Computed values

PBEsol run on (11-20)-oriented SnGe3 surface (No. 160), H-terminated 8.3 Å slab finished: surface formation energy with respect to the bulk and H2 molecules = 0.356 J/m2